Simulation summary

At the PBE level, Al2 Ni1 Tm1 in Cmcm shows a density of 6.73 g/cm³, an energy above the convex hull of competing phases of -33 meV/atom and a DOS at EF of 0.44 per eV per atom. According to HSE06, Ba2SiO4 in P-3m1 has a calculated bandgap of 5.52 eV. At the r2SCAN+U+rVV10 level, Cl4 Fe2 O1 in P-1 shows a net spin moment of 0.00 μB/atom. At the r2SCAN level, Cu3NiS4 in P-43m shows a formation enthalpy of -0.23 eV per atom. According to PBE, GdUO4 in I41/amd has a net spin moment of 1.00 μB/atom. At the HSE06 level, AcTiTaO6 in P-31c shows an average volume per atom of 14.1 A^3/atom. According to r2SCAN+U+rVV10, I5 Mn4 N1 in P31m has a largest atomic magnetic moment of 3.93 μB, a μ_0M_s of 0.00 T and a lowest energy among non-FM spin configurations, referenced to FM of -104 meV per magnetic atom. According to r2SCAN+U, Ag2 F6 K1 Mo1 in R-3 has a density of 4.71 g/cm³. At the r2SCAN level, Ni5 O8 in R-3m shows a net spin moment of 0.31 μB/atom. At the r2SCAN+U+rVV10 level, VBr4 in Cmc21 shows a formation enthalpy of -0.77 eV per atom. At the r2SCAN level, I1 La2 Ni2 in P2/m (NM calculation) shows an average volume per atom of 26.6 A^3/atom. At the r2SCAN+rVV10 level, I3 N3 Ti2 Zr1 in P21/m shows a formation enthalpy of -1.47 eV per atom. According to r2SCAN+rVV10, Br1 Cs5 I4 in Imm2 has a net spin moment of 0.00 μB/atom. According to r2SCAN, PaIr in Cmcm has an average volume per atom of 21.6 A^3/atom. At the r2SCAN level, Au1 Bi2 Na6 in P63/mcm shows a formation enthalpy of -0.31 eV per atom. According to r2SCAN+U, Fe3 Li3 Ni1 O8 in R-3m has a formation enthalpy of -1.69 eV per atom. At the r2SCAN+rVV10 level, CuFeI4 in I-4 shows a formation enthalpy of -0.30 eV per atom. According to r2SCAN+D4, Ge1 O1 S1 in Pmc21 has an average volume per atom of 21.2 A^3/atom. At the HSE06 level, KTaS3 in Cc shows an average volume per atom of 28.8 A^3/atom. According to r2SCAN, Ca1 H4 Yb1 in P21/m has a formation enthalpy of -0.69 eV per atom. According to r2SCAN, Li4RuOsO7 in P1 has a calculated bandgap of 0.49 eV. At the PBE0 level, F5 Sb1 Tl2 in Cm shows a calculated minimum direct band gap of 5.22 eV, a density of 6.43 g/cm³ and an energy above the convex hull of competing phases of 22 meV/atom. At the r2SCAN+rVV10 level, Ba1 Br2 Mo1 O3 in Cm shows a formation enthalpy of -2.16 eV per atom. At the PBEsol level, magnesium iron hydride in Fm-3m shows a density of 2.87 g/cm³. In the lab, it shows a density of 2.72 g/cm³. According to r2SCAN, B1 Co2 Li1 S4 in Pmn21 has a density of 3.29 g/cm³, an energy above the convex hull of competing phases of 8 meV/atom and a cohesive energy of 4.34 eV per atom. At the r2SCAN+rVV10 level, K1 S3 Tl5 in R3 shows a density of 6.97 g/cm³ and a cohesive energy of 2.99 eV per atom. According to r2SCAN, Cl1 Cr5 Se7 in R3m has a largest atomic magnetic moment of 3.16 μB, a μ_0M_s of 0.64 T, an unsigned degree of spin polarisation at EF of 98 % and a lowest energy among non-FM spin configurations, referenced to FM of 17 meV per magnetic atom. At the r2SCAN level, As3 Be3 Sc1 in R-3 shows an average volume per atom of 16.6 A^3/atom. At the r2SCAN+U level, Al1 La2 Ni1 O6 in R32 (remark: the magnetic order is undecided) shows a net spin moment of 0.10 μB/atom. According to HSEsol, SrIF in R-3m has a formation enthalpy of -2.92 eV per atom. At the r2SCAN+rVV10 level, B4 Nb1 S2 Ta3 in P3m1 (NM calculation) shows a formation enthalpy of -0.92 eV per atom. According to r2SCAN, As1 Be1 H3 O5 in P1 has an average volume per atom of 9.5 A^3/atom.